Computed values

Q: What does r2SCAN give for a Zn atom (bonded to 4 O; 3.93 Å from the defect) at an O vacancy with one H 2.9 Å away (charge -1; as H on metal; the missing O was bonded to 1 In and 3 Zn; the metals nearest to the vacant site are Zn at 1.5 Å, Zn at 1.6 Å, Zn at 1.9 Å, In at 2.7 Å and In at 2.9 Å) in amorphous InZnO_x (In/Zn = 1/2) (remark: not checked against measurements; a learned potential made the glass; metals trap two of the electrons, and in HSE06 such forms are almost never as stable as charge +1; without the cell's charged background, about 0.2 eV higher per unit of positive charge; with the core hole its sign may differ)?
A: The ΔEB(Zn 1s, initial state) with respect to the pristine-film Zn average is 0.07 eV and the initial-state chemical shift of the Zn 1s XPS binding energy from the same atom's defect-free value is 0.04 eV.

Task: estimate the r2SCAN result for a Zn atom (bonded to 4 O; 3.84 Å from the defect) at an O vacancy holding two H (charge +2; as one H on metal and a hydroxyl; the missing O was bonded to 3 In and 1 Zn; nearest metals In at 2.2 Å, In at 2.4 Å, Zn at 2.5 Å, In at 3.1 Å and In at 3.2 Å) in amorphous In-Ga-Zn oxide (In:Ga:Zn = 1:3:6) (remark: not checked against measurements; a learned potential made the glass; without the cell's charged background, about 0.2 eV higher per unit of positive charge; with the core hole its sign may differ).
Answer: ΔEB(Zn 1s, initial state) with respect to the pristine-film Zn average 0.07 eV and initial-state chemical shift of the Zn 1s XPS binding energy from the same atom's defect-free value -0.17 eV

Task: estimate the r2SCAN result for a Zn atom (bonded to 4 O; 2.68 Å from the defect) at interstitial H (charge +1; as a hydroxyl; nearest metals Ga at 2.2 Å, Ga at 2.4 Å, Zn at 2.5 Å, Zn at 2.7 Å and Zn at 2.9 Å) in amorphous GaZnO_x (Ga/Zn = 1/2) (remark: not checked against measurements; a learned potential made the glass; without the cell's charged background, about 0.2 eV higher per unit of positive charge; with the core hole its sign may differ).
Answer: ΔEB(Zn 1s, initial state) with respect to the pristine-film Zn average 0.14 eV and initial-state chemical shift of the Zn 1s XPS binding energy from the same atom's defect-free value 0.41 eV

Q: What does r2SCAN give for a Zn atom (bonded to 4 O; to 5 O without the defect; 2.65 Å from the defect) at an O vacancy with one H 3.9 Å away (charge -1; as H on metal; the missing O was bonded to 1 In and 3 Zn; the metals nearest to the vacant site are Zn at 1.5 Å, Zn at 1.7 Å, Zn at 1.8 Å, Zn at 2.6 Å and Zn at 2.9 Å) in amorphous InZnO_x (In/Zn = 1/3) (remark: not checked against measurements; a learned potential made the glass; metals trap two of the electrons, and in HSE06 such forms are almost never as stable as charge +1; without the cell's charged background, about 0.2 eV higher per unit of positive charge; with the core hole its sign may differ)?
A: The ΔEB(Zn 1s, initial state) with respect to the pristine-film Zn average is -0.16 eV and the initial-state chemical shift of the Zn 1s XPS binding energy from the same atom's defect-free value is 0.06 eV.

Task: estimate the r2SCAN result for a Zn atom (with a share of the trapped electrons; neighbours O at 1.92, 1.94 and 2.01 Å; nearest metal Zn at 2.47 Å; 4.43 Å from the defect) at interstitial H (charge -1; as a hydroxyl; nearest metals Ga at 2.2 Å, Ga at 2.5 Å, Zn at 2.6 Å, Zn at 2.6 Å and Zn at 2.9 Å) in amorphous GaZnO_x (Ga/Zn = 1/5) (remark: not checked against measurements; a learned potential made the glass; it may ionize in a larger cell; metals trap two of the electrons, and in HSE06 such forms are almost never as stable as charge +1; without the cell's charged background, about 0.2 eV higher per unit of positive charge; with the core hole its sign may differ).
Answer: ΔEB(Zn 1s, initial state) with respect to the pristine-film Zn average 0.43 eV and initial-state chemical shift of the Zn 1s XPS binding energy from the same atom's defect-free value 0.40 eV

Q: What does r2SCAN give for a Zn atom (bonded to 4 O; 3.90 Å from the defect) at an O vacancy holding one H (charge +1; as H on metal; the missing O was bonded to 2 Ga and 1 Zn; nearest metals Ga at 1.5 Å, Ga at 2.1 Å, Zn at 2.3 Å, Ga at 3.3 Å and Ga at 3.4 Å) in amorphous GaZnO_x (Ga/Zn = 1/1) (remark: not checked against measurements; a learned potential made the glass; without the cell's charged background, about 0.2 eV higher per unit of positive charge; with the core hole its sign may differ)?
A: The ΔEB(Zn 1s, initial state) with respect to the pristine-film Zn average is 0.13 eV and the initial-state chemical shift of the Zn 1s XPS binding energy from the same atom's defect-free value is 0.08 eV.

Q: What does r2SCAN give for a Zn atom (bonded to 4 O; 3.17 Å from the defect) at an O vacancy (charge 0; the missing O was bonded to 1 In and 3 Zn; nearest metals In at 1.4 Å, Zn at 1.9 Å, Zn at 2.0 Å, Zn at 2.2 Å and Zn at 3.2 Å) in a-In–Ga–Zn–O with cation ratio In:Ga:Zn = 2:1:3 (remark: not checked against measurements; a learned potential made the glass; with the core hole its sign may differ)?
A: The ΔEB(Zn 1s, initial state) with respect to the pristine-film Zn average is -0.13 eV and the initial-state chemical shift of the Zn 1s XPS binding energy from the same atom's defect-free value is 0.19 eV.

Task: estimate the r2SCAN result for a Zn atom (bonded to 5 O; 3.61 Å from the defect) at an O vacancy holding one H (charge -1; as H on metal; the missing O was bonded to 1 In, 1 Ga and 1 Zn; nearest metals Zn at 1.7 Å, In at 1.9 Å, Ga at 2.3 Å, Ga at 2.6 Å and Ga at 3.1 Å) in amorphous InGaZnO4 (remark: not checked against measurements; a learned potential made the glass; it may ionize in a larger cell; metals trap two of the electrons, and in HSE06 such forms are almost never as stable as charge +1; without the cell's charged background, about 0.2 eV higher per unit of positive charge; with the core hole its sign may differ).
Answer: ΔEB(Zn 1s, initial state) with respect to the pristine-film Zn average -0.29 eV and initial-state chemical shift of the Zn 1s XPS binding energy from the same atom's defect-free value -0.02 eV